crystal & space group & theory & total magnetic moment per atom [μ_B/atom] \\
\hline
V$_2$Fe$_5$ & P6/mmm & r²SCAN & 1.10 \\